Pt₂Si₂S₅O [Cm, no. 8]
functional: rVV10
remark: doubtful: the cell and its end members may not have kept one structure
energy of mixing from PtSiS3 and PtSiO3 in the C2/m structure: 1.163 meV/atom

InSbO₃ [R3m, no. 160]
functional: MS-B86bl
remark: doubtful
hole mass (harmonic mean over directions): 2.028 m_e